Computed values

Calculations on Pd7MnGe2 (space group No. 139) with DFT (r2SCAN) yield a germanium 4p occupation number per atom of 2.7 and a normalized first moment of the occupied Ge 4p projected density of states about EF of -4.34 eV.
With DFT (r2SCAN), we obtain for CsTl (space group Fddd) a cesium 5p occupation number per atom of 5.9, a centre of gravity of the occupied Cs 5p states with respect to the top of the valence band of -10.49 eV, a thallium 6s occupation number per atom of 1.6, a centre of gravity of the occupied Tl 6s states with respect to the top of the valence band of -5.59 eV, a thallium 6p occupation number per atom of 2.1 and a centre of gravity of the occupied Tl 6p states with respect to the top of the valence band of -1.31 eV.
With r2SCAN+rVV10, we obtain for SnSrRb2Br6 (space group No. 14) a rubidium 4p occupation number per atom of 6.0, a centre of gravity of the occupied Rb 4p states with respect to the top of the valence band of -9.90 eV, a tin 5s occupation number per atom of 2.0, a centre of gravity of the occupied Sn 5s states with respect to the top of the valence band of -4.69 eV, a tin 5p occupation number per atom of 1.4 and a bromine 4p occupation number per atom of 5.6.
Calculations on GaBa5I5 (space group No. 12) with r2SCAN+rVV10 yield a barium 5p occupation number per atom of 6.0, a normalized first moment of the occupied Ba 5p projected density of states about EF of -14.75 eV, a gallium 4s occupation number per atom of 1.6, a normalized first moment of the occupied Ga 4s projected density of states about EF of -4.92 eV, a gallium 4p occupation number per atom of 3.9 and a normalized first moment of the occupied Ga 4p projected density of states about EF of -0.33 eV.
With r2SCAN+U, we obtain for CoMnO3 (space group R-3) a cobalt 3d occupation number per atom of 7.2, a centre of gravity of the occupied Co 3d states with respect to the top of the valence band of -2.77 eV, a manganese 3d occupation number per atom of 4.8, a centre of gravity of the occupied Mn 3d states with respect to the top of the valence band of -4.37 eV, an oxygen 2p occupation number per atom of 5.0 and a centre of gravity of the occupied O 2p states with respect to the top of the valence band of -3.71 eV.
Calculations on MgAgNa2F6 (space group No. 14) with DFT (r2SCAN) yield a silver 4d occupation number per atom of 9.3, a centre of gravity of the occupied Ag 4d states with respect to the top of the valence band of -2.23 eV, a fluorine 2p occupation number per atom of 5.8 and a centre of gravity of the occupied F 2p states with respect to the top of the valence band of -2.55 eV.
With r2SCAN+rVV10, we obtain for CaKIBr2 (space group No. 63) a potassium 3p occupation number per atom of 6.0, a centre of gravity of the occupied K 3p states with respect to the top of the valence band of -12.74 eV, an iodine 5p occupation number per atom of 5.7, a centre of gravity of the occupied I 5p states with respect to the top of the valence band of -1.22 eV, a bromine 4p occupation number per atom of 5.8 and a centre of gravity of the occupied Br 4p states with respect to the top of the valence band of -1.93 eV.
Calculations on ScFe22B6 (space group Fm-3m) with DFT (r2SCAN) yield a scandium 3d occupation number per atom of 2.1, a normalized first moment of the occupied Sc 3d projected density of states about EF of -2.61 eV, an iron 3d occupation number per atom of 6.7, a normalized first moment of the occupied Fe 3d projected density of states about EF of -2.75 eV, a boron 2p occupation number per atom of 2.9 and a normalized first moment of the occupied B 2p projected density of states about EF of -4.31 eV.
With DFT (r2SCAN), we obtain for Zr3NbPd2 (space group P4/mmm) a zirconium 4d occupation number per atom of 3.0, a normalized first moment of the occupied Zr 4d projected density of states about EF of -2.01 eV, a niobium 4d occupation number per atom of 4.3, a normalized first moment of the occupied Nb 4d projected density of states about EF of -1.57 eV, a palladium 4d occupation number per atom of 9.2 and a normalized first moment of the occupied Pd 4d projected density of states about EF of -3.72 eV.
With DFT (r2SCAN), we obtain for Zr3MnGa3Ge2 (space group P-62m) a zirconium 4d occupation number per atom of 3.1, a normalized first moment of the occupied Zr 4d projected density of states about EF of -2.58 eV, a manganese 3d occupation number per atom of 5.9, a normalized first moment of the occupied Mn 3d projected density of states about EF of -1.87 eV, a gallium 4s occupation number per atom of 1.0 and a normalized first moment of the occupied Ga 4s projected density of states about EF of -7.47 eV.
Calculations on Ba2CuSn2F14 (space group C2/c) with r2SCAN+U yield a tin 5p occupation number per atom of 0.7, a centre of gravity of the occupied Sn 5p states with respect to the top of the valence band of -4.05 eV, a fluorine 2p occupation number per atom of 5.7 and a centre of gravity of the occupied F 2p states with respect to the top of the valence band of -2.45 eV.
Calculations on GaRuHf (space group No. 189) with DFT (r2SCAN) yield a gallium 4p occupation number per atom of 2.3 and a normalized first moment of the occupied Ga 4p projected density of states about EF of -3.07 eV.
Calculations on ScBa2GeS5 (space group No. 36) with r2SCAN+rVV10 yield a barium 5p occupation number per atom of 6.0, a normalized first moment of the occupied Ba 5p projected density of states about EF of -13.65 eV, a scandium 3d occupation number per atom of 1.6, a germanium 4s occupation number per atom of 1.5, a normalized first moment of the occupied Ge 4s projected density of states about EF of -9.47 eV and a germanium 4p occupation number per atom of 2.2.
Calculations on InMg3 (space group No. 47) with DFT (r2SCAN) yield an indium 5s occupation number per atom of 1.6, a normalized first moment of the occupied In 5s projected density of states about EF of -5.46 eV, an indium 5p occupation number per atom of 3.3 and a normalized first moment of the occupied In 5p projected density of states about EF of -2.74 eV.
With DFT (r2SCAN), we obtain for Hg4OF6 (space group No. 186) a mercury 5d occupation number per atom of 9.9, a centre of gravity of the occupied Hg 5d states with respect to the top of the valence band of -4.11 eV, an oxygen 2p occupation number per atom of 5.1, a centre of gravity of the occupied O 2p states with respect to the top of the valence band of -2.61 eV, a fluorine 2p occupation number per atom of 5.7 and a centre of gravity of the occupied F 2p states with respect to the top of the valence band of -2.64 eV.
Calculations on In4PtSr (space group No. 63) with DFT (r2SCAN) yield a platinum 5d occupation number per atom of 9.1, a normalized first moment of the occupied Pt 5d projected density of states about EF of -3.44 eV, an indium 5s occupation number per atom of 1.2, a normalized first moment of the occupied In 5s projected density of states about EF of -5.43 eV, an indium 5p occupation number per atom of 2.1 and a normalized first moment of the occupied In 5p projected density of states about EF of -2.96 eV.
With DFT (r2SCAN), we obtain for Sn3Pt2NiCeLa2 (space group No. 38) a cerium 4f occupation number per atom of 1.2, a normalized first moment of the occupied Ce 4f projected density of states about EF of -0.43 eV, a nickel 3d occupation number per atom of 8.9, a normalized first moment of the occupied Ni 3d projected density of states about EF of -2.00 eV, a platinum 5d occupation number per atom of 8.9 and a normalized first moment of the occupied Pt 5d projected density of states about EF of -3.59 eV.
Calculations on GaPt6Sc (space group No. 123) with DFT (r2SCAN) yield a gallium 4p occupation number per atom of 2.1 and a normalized first moment of the occupied Ga 4p projected density of states about EF of -5.00 eV.
With r2SCAN+rVV10, we obtain for EuV2O2F8 (space group P-1) an oxygen 2p occupation number per atom of 4.4, a normalized first moment of the occupied O 2p projected density of states about EF of -4.34 eV, a fluorine 2p occupation number per atom of 5.5 and a normalized first moment of the occupied F 2p projected density of states about EF of -5.58 eV.
With r2SCAN+rVV10, we obtain for V2RhTe6 (space group No. 12) a tellurium 5p occupation number per atom of 4.2 and a normalized first moment of the occupied Te 5p projected density of states about EF of -3.12 eV.
Calculations on LaScMgGa (space group F-43m) with DFT (r2SCAN) yield a gallium 4s occupation number per atom of 1.3, a normalized first moment of the occupied Ga 4s projected density of states about EF of -6.06 eV, a gallium 4p occupation number per atom of 2.6 and a normalized first moment of the occupied Ga 4p projected density of states about EF of -1.75 eV.
Calculations on Ca10(PO4)6Te (space group P-3) with DFT (r2SCAN) yield a phosphorus 3p occupation number per atom of 1.0, a centre of gravity of the occupied P 3p states with respect to the top of the valence band of -6.33 eV, an oxygen 2p occupation number per atom of 5.2, a centre of gravity of the occupied O 2p states with respect to the top of the valence band of -4.02 eV, a tellurium 5s occupation number per atom of 1.8 and a centre of gravity of the occupied Te 5s states with respect to the top of the valence band of -9.09 eV.
Calculations on C5H3CuIN3S (space group No. 14) with r2SCAN+rVV10 yield a hydrogen 1s occupation number per atom of 0.6, a centre of gravity of the occupied H 1s states with respect to the top of the valence band of -7.41 eV, a sulfur 3p occupation number per atom of 4.3, a centre of gravity of the occupied S 3p states with respect to the top of the valence band of -4.06 eV, an iodine 5p occupation number per atom of 4.8 and a centre of gravity of the occupied I 5p states with respect to the top of the valence band of -2.85 eV.
With DFT (r2SCAN), we obtain for DyIrGe2 (space group Immm) a germanium 4p occupation number per atom of 2.8 and a normalized first moment of the occupied Ge 4p projected density of states about EF of -3.52 eV.